DFT results

## Rb2SiCl6 (Fm-3m)
r²SCAN+rVV10 results
ρ_calc: 2.97 g/cm3
formation energy ΔEcp relative to the most competing phases: -9 meV/atom
energy of cohesion: 3.45 eV per atom

## ThAg2 (P6/mmm)
PBE results
formation enthalpy: -0.18 eV per atom

## BaHo2BeO5 (P4/mbm)
r²SCAN results
bulk modulus B0: 161 GPa

## PbFCl-type calcium bromide fluoride
HSE06 results
calculated Eg (direct): 6.61 eV

## H–Si(μ-O)Si–Br surface dimer (strain ε = +2%)
VASP (PBE, initial state) results
Si 2p XPS shift of the right-hand atom: 1.00 eV

## ZnBeTe2 (Pmn21)
HSE06 results
calculated Eg (direct): 2.63 eV

## Cs2SiF6 doped with tetravalent manganese and held at 8 GPa
Our DFT code and PySCF (periodic CASCI) results
²E energy: 1.752 eV
⁴T_2 absorption–emission Stokes shift: 0.385 eV
luminescence photon energy ħω_em: 1.752 eV

## LiLu2Ir (Fm-3m), (111) facet
r²SCAN results
surface energy per unit area: 1.22 J m-2

## ordered Mg0.75Zn0.25O (P4/mmm)
HSE06 results
calculated Eg (direct): 5.38 eV

## YPt3 (P63/mmc)
r²SCAN results
ρ_calc: 16.19 g/cm3
formation energy ΔEcp relative to the most competing phases: 22 meV/atom
energy of cohesion: 6.33 eV per atom
N(EF): 0.83 per eV per atom

## Hf2Ge3Sb (Cmcm), (001) surface
PET-MAD results
ΔE_ads of undissociated H2 (relaxed and computed with an ML potential): -0.41 eV

## YIr (Cmcm), (130) facet
r²SCAN+rVV10 results
surface energy per unit area: 1.79 J m-2

## Ni4BiSb3 (P-6m2), (0001) surface
RPBE results
Ead of H using RPBE: -0.15 eV
RPBE-calculated adsorption energy E_ads for CH3: 0.92 eV
RPBE adsorption energy of H relative to that of CH3: -1.07 eV

## CaBe2P2 (P-3m1)
r²SCAN+rVV10 results
formation enthalpy: -0.87 eV per atom

## FeSi (Pm-3m)
r²SCAN results
ρ_calc: 6.87 g/cm3
formation energy ΔEcp relative to the most competing phases: 6 meV/atom
energy of cohesion: 4.94 eV per atom
N(EF): 0.13 per eV per atom
expt.: FeSi (P213): density 6.16 g/cm³ (X-ray)

## YZrGe (I4/mmm)
r²SCAN+rVV10 results
mean atomic volume: 22.7 Å³ per atom

## B19 AuCd, (011) facet
r²SCAN results
work function Φ: 4.40 eV

## Li2TiTeO6 (Pnn2)
r²SCAN+rVV10 results
mean atomic volume: 10.3 Å³ per atom

## Sr(SCN)2 (C2/c)
HSE06 results
calculated band gap: 5.01 eV

## LaGd2Al4 (Immm)
PBEsol results
energy to promote an f electron to empty band states (Hubbard-I limit): 7.6 eV

## SrLu4Rh5 (P4/mmm), (001) facet
PBE results
work function Φ: 2.15 eV

## YSbSe (I4/mmm), (112) facet
r²SCAN+rVV10 results
surface energy per unit area: 0.66 J m-2

## tetragonal tantalum oxyphosphate
r²SCAN results
formation enthalpy: -2.79 eV per atom

## Sm2CuAuPb2 (P3m1)
PBEsol results
ρ_calc: 11.41 g/cm3
N(EF): 0.15 per eV per atom

## Sr2FeO4 (I4/mmm)
r²SCAN+U, harmonic results
lowest optical phonon frequency at Γ from r2SCAN+U (negative if imaginary): 124 1/cm
highest Γ-point phonon frequency without LO-TO splitting (r2SCAN+U): 563 1/cm
r2SCAN+U frequency of the lowest cell-doubling zone-boundary phonon (imaginary modes listed as negative): -368 1/cm
largest imaginary phonon frequency (r2SCAN+U, reported as negative, 0 if none): -368 1/cm
highest r2SCAN+U phonon frequency: 563 1/cm

## +2% strained Pd3Cu/Ir(111) surface
RPBE results
d-band centroid: -2.08 eV
minimum exchange energy with the second layer: 0.92 eV
OH adsorption energy relative to the scaling line: -0.12 eV

## sodium hydroxide (Cmc2_1)
HSE06 results
calculated Eg (direct): 5.64 eV

## SiC: 4H-SiC with 1 O added, and 2 C and 1 Si removed, in charge state +2, structure 4a23ec
Our DFT code (PBEsol) results
relative energy (starting structure = 0): -2.98 eV

## BaYPb (P4/nmm)
PBE results
mean atomic volume: 38.8 Å³ per atom

## BaPt3 (R-3m)
r²SCAN results
magnetic moment: 0.00 Bohr magnetons per atom

## BaLa4Pt4Au (Cmcm)
r²SCAN+rVV10 results
formation enthalpy: -1.11 eV per atom

## CuI, doped with 10^15.1 cm⁻³ Na, grown at 200 °C with anion share 1
VASP (PBEsol with hybrid band edges) results
log10 of the p-type carrier density in 1/cm³: 19.03
acceptor binding energy: 0.150 eV
common logarithm of the compensating charge per cubic centimetre: 16.09
solute supersaturation Δμ: -0.0549 eV